Simulation summary

When a pair made of an In-for-Ga substitution and a Ga monovacancy in GaN (charge -2, spin 1/2, about Cs symmetry, nucleus: Ga with 4 N at 1.93 to 1.96 Å, 3.02 Å from the atom with the most spin) is calculated with r2SCAN on HSE06 geometries (remark: the isotropic part lacks core polarization; in a test radical the isotropic part was over 25% off the all-electron value), the isotropic hyperfine parameter a(⁶⁹Ga) is -8.25 MHz and the b(⁶⁹Ga) (axial hf term, A∥ = a + 2b) is 0.17 MHz.